First-principles data

Q: What does DFT (r2SCAN) give for TaNi₆Zn intermetallic [P4/mmm]?
A: The nearest-neighbour spacing d(Ni–Ni) is 2.50 angstrom, the NN Ni–Zn separation is 2.50 angstrom and the NN Ta–Ni separation is 2.54 angstrom.